Computed values

crystal  space group  case  method  remark  result
SiH2Cl2 adsorbed on the clean anatase TiO2(101) surface  -  coverage 0.86 per nm², reacted: split into SiH2Cl (on O and Ti) and Cl (on Ti), 1 Si-Cl bond opened  ωB97M-V//r²SCAN+rVV10  not checked against measurements; other products may be lower  ΔE_ads, reactive, from the gas phase (exothermic < 0) -1.59 eV
hcp-Os (21-31) twin GB  -  -  DFT-r2SCAN  -  nearest-neighbor Os-Os distance (shortest) 2.39 Å
elementary step C2H2* → 2CH* on the Mo(110) surface  -  -  harmonic transition-state theory on optB88-vdW//rev-vdW-DF2  the same calculation in rev-vdW-DF2 missed its lab check on barriers  decadic logarithm of the forward rate coefficient in s⁻¹ at 200 °C 2.6; decadic logarithm of the forward rate coefficient in s⁻¹ at 300 °C 4.5; decadic logarithm of the forward rate coefficient in s⁻¹ at 400 °C 5.8; log10(k_rev/s⁻¹) at 300 °C, per site at unit coverages 2.9; log10 of the reaction probability per incident gas molecule at 300 °C 0.0
AlN (aluminum nitride)  P6_3mc, hexagonal  brittle cleavage on a (10-10) plane containing an interstitial hydrogen layer, wurtzite phase, H areal density 3.24 nm⁻², i.e. 1 per 2 in-plane primitive cells, no net charge, cleavage between atomic layers separated by 1.79 Å, mixed Al/N termination on each side  HSE06 on r²SCAN geometries  not checked against measurements; may depend on the slab's thickness  segregation energy per H atom from the bulk to the relaxed fracture surface (negative for an embrittler) -3.27 eV; change in relaxed work of separation ΔW_sep/W_sep,0 relative to the pure crystal -36.3 %; relaxed work of separation W_sep (both surfaces combined) 2.97 J/m2
α-cristobalite SiO2(101) surface with 4.9 single silanol groups per nm²  -  band of the antisymmetric Hf-Cl stretch of Cl bonded to Hf (one mode per cell) at the reacting site before the step O-HfCl3* + NH3 → O-HfCl2(NH2)* + HCl (earlier: HfCl4 binds at O-H and loses Cl as HCl), in-plane cell area of 1.6 nm²  DFT-PBEsol  not checked against measurements; less sure, as it couples to atoms that were held; rough, from few k-points  total in-plane IR intensity per cell (both components added) 140 km/mol
gaseous SiCl3(NH2)  -  name: aminotrichlorosilane  PBE0-D3(BJ)//ωB97X-D3(BJ)  not checked against measurements  vertical ionisation energy (VIE) 10.41 eV; adiabatic IP 9.86 eV; adiabatic electron affinity (AEA) 0.44 eV; vertical detachment energy (VDE) of the anion 2.66 eV
tin niobium sulfide SnNb3S6  P6_3/mcm, hexagonal  relaxed using the r2SCAN functional  PBEsol + Boltzmann transport with a constant relaxation time  the same calculation in r2SCAN missed its lab check on Hall coefficients for a constant mean free path; so anisotropic that a polycrystal's value can lie far from the mean  low-field Hall coefficient R0 for H ∥ a at T = 295 K 8.61 ×10⁻¹⁰ m³/C; ordinary weak-field Hall coefficient at 295 K with the field along the c axis (negative for electron-like carriers) 14.0 ×10⁻¹⁰ m³/C; directionally averaged low-field Hall coefficient R0 at T = 295 K 10.4 ×10⁻¹⁰ m³/C
amorphous 1:3:6 indium-gallium-zinc oxide  -  O atom (bonded to 1 In and 3 Zn; 3.39 Å from the defect) at interstitial H (charge +1; as a hydroxyl; nearest metals Zn at 2.5 Å, In at 2.5 Å, Zn at 2.8 Å, In at 2.8 Å and Zn at 2.8 Å)  LAK on r²SCAN geometries  such values missed their lab check; a learned potential made the glass  ¹⁷O quadrupole coupling C_Q (eQV_zz/h) -2.22 MHz
dissociation of aqueous [MoO2(H2PO4)(OH)(H2O)2] into H⁺ and [MoO2(HPO4)(OH)(H2O)2]⁻  -  ligand, in any protonation state: phosphate  ωB97M-V/SMD//B3LYP-D4 with 12 explicit outer waters  this method missed its lab check; the method's mean absolute error on like measurements is 1.6 log units  pK_a at 25 °C 0.5; standard Gibbs energy of reaction (ΔrG°) at 25 °C 3.1 kJ mol⁻¹
Σ83 (992)[1-10] symmetric tilt grain boundary in bcc Ta  -  -  LAK + Landauer transport  the same calculation in r2SCAN missed its lab check; may depend on the cell's size  AR 0.673 fΩ m²; average probability of electron reflection 52.3 %; Landauer conductance per unit area 0.7767 ×10¹⁵ S/m²
reaction Ir(EtCp)* + O* → Ir* + cyclo[C(CH2CH3)(O)CHCHCHCH]* on Ir(111)  -  -  harmonic transition-state theory on r²SCAN+rVV10//rev-vdW-DF2  the same calculation in rev-vdW-DF2 missed its lab check on barriers; the saddle is only one stage's, and another may be higher; the barrier may be too low, as DFT didn't follow the whole path; DFT didn't follow the whole path  log10 of the forward rate coefficient in s⁻¹ per surface site at 200 °C, for unit coverages of the reactants -14.9; log10 of the forward rate coefficient in s⁻¹ per surface site at 300 °C, for unit coverages of the reactants -10.4; log10 of the forward rate coefficient in s⁻¹ per surface site at 400 °C, for unit coverages of the reactants -7.2; log10(k_rev/s⁻¹) at 300 °C, per site at unit coverages 1.9
amorphous Hf2Si2O5N2  -  reaction Si-O + H2O → Si-OH + H-O of one molecule with one Si-O bond, at one 1.7 Å bond picked as typical, with the attacked Si bonded to 3 O and 1 N, and the leaving O to 2 Si and 1 Hf at angles of 121° and 127° to the bond  transition-state theory on r²SCAN+rVV10  not checked against measurements; a learned potential made the glass; other bonds change too; the search is unsure in glasses with a metal; includes the molecule's move from another atom, where it may react more easily; no tunnelling or back reaction  base-10 logarithm of the unimolecular rate constant in s⁻¹ for reaction of the pre-reactive complex at 400 °C -1.5; base-10 logarithm of the unimolecular rate constant in s⁻¹ for reaction of the pre-reactive complex at 900 °C 4.7
Mo-substitutional Hf in freestanding ML 2H-MoSe2  -  -  DFT-HSE06  not checked against measurements  defect formation energy in the neutral charge state, with chemical potentials set by hcp Hf and bcc Mo -0.43 eV
amorphous InGaZnO4  -  O atom (bonded to 1 In and 3 Zn; 2.70 Å from the defect) at an O vacancy holding two H (charge +2; as one H on metal and a hydroxyl; the missing O was bonded to 2 In, 1 Ga and 1 Zn; nearest metals Ga at 2.0 Å, In at 2.2 Å, Zn at 2.5 Å, In at 2.5 Å and Zn at 3.2 Å)  DFT-r2SCAN  not checked against measurements; a learned potential made the glass; without the cell's charged background, about 0.2 eV higher per unit of positive charge; with the core hole its sign may differ  O 1s BE shift (initial state only) vs. mean O BE of the defect-free film 0.26 eV; initial-state chemical shift of the O 1s XPS binding energy from the same atom's defect-free value 0.31 eV
gas-phase dissociation TaF5(NMe3) → TaF4(NMe3) + F  -  -  PBE0-D3(BJ)//ωB97X-D3(BJ)  not checked against measurements  0 K bond dissociation energy 6.10 eV
an isolated pair of neutral S and Rb atoms  -  lowest electronic state found, relative to the separate atoms  scalar-relativistic MP2  not checked against measurements  interatomic potential at 0.2 Å 10960.6 eV; interatomic potential at 0.25 Å 6725.5 eV; interatomic potential at 0.3 Å 4379.2 eV; interatomic potential at 0.35 Å 3015.3 eV; interatomic potential at 0.4 Å 2177.1 eV; interatomic potential at 0.45 Å 1608.9 eV
MnP-type nickel monosilicide  Pnma, orthorhombic  point defect Co_Ni  DFT-PBEsol  not checked against measurements  algebraically smallest eigenvalue of Pij, the elastic dipole tensor (positive if the crystal expands) -1.7 eV; second-largest principal component of the elastic dipole tensor (positive if the defect expands the lattice) -1.6 eV; elastic dipole tensor, max. principal value (> 0 for expansion) 0.0 eV
MoCl(ads) + H(ads) → Mo(ads) + HCl(ads) on Si-terminated tetragonal MoSi2(112)  -  -  optB88-vdW//rev-vdW-DF2  the same calculation in rev-vdW-DF2 missed its lab check; no saddle was found on the path; the top lies below the separated reactants or products  peak energy of the proposed reaction pathway with respect to the separately adsorbed reactants 2.41 eV
H-terminated Si0.5Ge0.5(001)-(2×1) apart from the reaction site, pseudomorphically strained to Si (−2.0%)  -  reaction Cl* + H* → HCl(g) (recombinative desorption) at neighbouring atoms of two dimers in one row (Si-Cl and Si-H), A = 2.36 nm² per surface cell  transition-state theory on HSE06-D3(BJ)//r²SCAN+rVV10  r2SCAN+rVV10 missed its lab check on barriers; a lower path may exist; one random arrangement of the alloy; the products lie above the transition state; the saddle may be that of another motion  log₁₀ of the first-order rate constant for barrier crossing at 400 °C, in s⁻¹ -8.8; log₁₀ of the first-order rate constant for barrier crossing at 600 °C, in s⁻¹ -3.6; log₁₀ of the first-order rate constant for barrier crossing at 800 °C, in s⁻¹ -0.4; log₁₀ of the first-order rate constant for barrier crossing at 1000 °C, in s⁻¹ 1.8
reaction PtF5(g) + e⁻ → PtF4(g) + F⁻(g)  -  -  B2GP-PLYP-D3(BJ)//ωB97X-D3(BJ)  not checked against measurements  0 K thermochemical limit for the reaction -2.04 eV
TiN(111) having a complete layer of O at the next N positions with H on one O in three, as against amorphous SiO2 with 4.1 OH/nm²  -  initial uptake of tetrakis(dimethylamido)zirconium with no inhibitor, precursor pressure of 10 Pa  transition-state theory on rev-vdW-DF2//r²SCAN+rVV10 (no better than guessing on published processes)  this method missed its lab check on sticking probabilities; first steps on ideal surfaces, not a film's selectivity; one patch of a glass that a learned potential made; the slab has a lower form; this approach missed its lab check on selectivity; uptake on SiO2 may be too high; uptake on oxidised TiN is rough  log10 of the uptake rate ratio, surface-oxidized TiN versus SiO2, 150 °C 0.0; log10 of the uptake rate ratio, surface-oxidized TiN versus SiO2, 250 °C 0.0; log10 of the uptake rate ratio, surface-oxidized TiN versus SiO2, 350 °C 0.0
gas-phase ion-pair formation e⁻ + InHEt → InEt⁺ + H⁻ + e⁻  -  -  PBE0-D3(BJ)//ωB97X-D3(BJ)  not checked against measurements  0 K thermochemical limit for the reaction 7.68 eV
a parallel bilayer of WS2 sliding from AbA BcB to AbA CaC stacking  -  sites lettered from the bottom, anions in capitals  rev-vdW-DF2  not checked against measurements; sensitive to the choice of valence shells  line energy of a shear domain wall in the Frenkel-Kontorova model 0.992 eV/nm; γDW (tensile, Frenkel-Kontorova) 1.577 eV/nm; tensile domain wall thickness in the FK model 6.68 nm
reaction RuF2Cl2(g) → RuFCl2(g) + F(g)  -  -  r²SCAN-D4//ωB97X-D3(BJ)  not checked against measurements; a ground state's spin is unsure  0 K bond dissociation energy 3.40 eV